First-principles data

- HfSnSe2Te2 [Pm], sheet, 1 layer: r2SCAN (remark: doubtful) work function φ 5.5 eV
- hexagonal YCsO2 [P63/mmc], neutral oxygen self-interstitial, 32-site supercell, all Δμ = 0 relative to the elemental phases: MACE-MPA-0 (machine-learned potential) formation energy E_f 0.4 eV